Computed values

| compound | symmetry | functional | remark | energy of formation [eV/atom] |
|---|---|---|---|---|
| BVC2 | P3m1 | PET-OMat-S (machine-learned potential) | - | 0.43 |
| ordered InSe0.25S0.75 | P3m1, #156 | r2SCAN+D3(BJ) | doubtful: it includes the strain energy of another functional's geometry | -0.74 |
| ordered Hf0.5Ti0.5N | C2/m, #12 | PET-OMat-S (machine-learned potential) | - | -1.78 |
| Ni4ZnPb | P-6m2, #187 | DFT (PBEsol) | doubtful: it includes the strain energy of another functional's geometry | 0.14 |
| MgPb4Se2Te3 | I-4m2, #119 | PET-MAD-S 1.6 (machine-learned potential) | - | -0.51 |
| TaNbP2 | C2 | PET-OMAD-S (machine-learned potential) | - | -1.07 |
| Zr3Si5C8 | P3m1, #156 | DFT-LDA | doubtful: it includes the strain energy of another functional's geometry | 0.02 |
| Mg7S6Se | Imm2, #44 | PET-OMat-S (machine-learned potential) | - | -1.39 |
| WMn | R-3m | MACE-MPA-0 (machine-learned potential) | not the ground state | 0.34 |
| ZrSiC2 | P3m1, #156 | PET-OMat-S (machine-learned potential) | - | -0.07 |
| ordered InAs0.5Sb0.5 | P3m1, #156 | DFT (PBE) | - | -0.15 |
| AgCu3Ni2Sn2 | Pmm2, #25 | DFT (PBEsol) | - | -0.02 |
| SiAsI | P3m1 | MACE-MPA-0 (machine-learned potential) | doubtful: it includes the strain energy of another functional's geometry | 0.00 |
| Cd4Mg2SeS5 | P3m1 | MACE-MPA-0+D3(BJ) (machine-learned potential) | - | -0.93 |
| Fe3Co2 | C2/m | PET-OMat-S (machine-learned potential) | - | -0.03 |
| CsCu2Br3 | Cmcm, #63 | AM05 | - | -0.87 |
| Sn4ZnSe5 | I4/mmm, #139 | DFT (PBEsol) | - | -0.40 |
| MgHg4S5 | R3m | DFT (PBE) | - | -0.37 |
| ordered Ge0.2Sn0.8C | R3m, #160 | r2SCAN+rVV10 | doubtful: it includes the strain energy of another functional's geometry | 0.98 |
| MgZn2O3 | I-4m2 | DFT (PBEsol) | - | -1.89 |
| TaNiSi | F-43m, #216 | LAK | - | -0.25 |
| ZnIn2Se4 | Aem2 | DFT (PBEsol) | - | -0.56 |
| PtGeSeTe | P4/mmm, #123 | DFT (PBEsol) | - | -0.14 |
| FePb2TaO6 | Fm-3m, #225 | DFT (PBEsol) | - | -1.81 |